Simulation summary

According to revTPSS, In₄Ga₄AsP₇ (space group Pm) (remark: doubtful: it includes the strain energy of another functional's geometry) has an excess enthalpy over a mechanical mixture of Amm2 InGaAs₂ and Amm2 InGaP₂ of 0.928 meV atom⁻¹.

At the DFT (LDA) level, In₄Ga₄As₃P₅ (space group Amm2) (remark: doubtful: it includes the strain energy of another functional's geometry) shows an excess enthalpy over a mechanical mixture of Amm2 InGaAs₂ and Amm2 InGaP₂ of 4.348 meV atom⁻¹.